Calculated properties

PBE0-D3(BJ)//ωB97X-D3(BJ) gives the gas-phase ion-pair process e⁻ + IrH(PF$_3$)$_2$ → IrH(PF$_3$)⁺ + PF$_3$⁻ + e⁻ (remark: not checked against measurements) a minimum energy thermochemically required for the reaction at 0 K of 10.21 eV.
DLPNO-CCSD(T)/CBS//B3LYP-D4 plus ωB97M-V/SMD solvation gives Si(OH)$_3$–NHCH$_3$ + H2O (aqueous Si–N cleavage, SiCN cluster model) (model with 3 extra explicit waters, reacting associatively in pure water) (remark: this method missed its lab check) a ΔG of the reactant complex vs. separated reactants (25 °C) of 10.8 kJ mol⁻¹, a ΔG(INT1, adduct) at 25 °C relative to separated reactants of 58.4 kJ mol⁻¹, a G(INT2, adduct) − G(separated reactants) at 25 °C of -13.3 kJ mol⁻¹, a ΔG‡ for Si-N bond cleavage via TS3 measured from the separated reactants at 25 °C of 0.6 kJ mol⁻¹ and a Gibbs free energy of the product complex relative to the separated reactants at 25 °C of -33.4 kJ mol⁻¹.
scalar-relativistic r2SCAN gives an isolated system of one neutral argon atom and one neutral indium atom (lowest-energy state found, with respect to the isolated atoms) (remark: not checked against measurements) an interatomic potential at 1.2 Å of 66.56 eV, an interatomic potential at 1.3 Å of 46.21 eV, an interatomic potential at 1.4 Å of 32.08 eV, an interatomic potential at 1.5 Å of 22.28 eV, an interatomic potential at 1.6 Å of 15.49 eV and an interatomic potential at 1.8 Å of 7.559 eV.
RPBE ΔSCF on r2SCAN+rVV10 geometries predicts that a C atom (bonded to H and 2 C; one of 5 alike) of intact adsorbed PhSH on Mo(110), with half a layer of O in threefold hollows (2×1) (coverage 0.89 per nm²) (remark: not checked against measurements) has a core-level C 1s binding-energy shift (relative to C bonded to H and 2 C in gaseous PhSH, 1.39 and 1.39 Å from its heavy neighbours, after adding the adsorbate-free surface's work function) of -0.97 eV.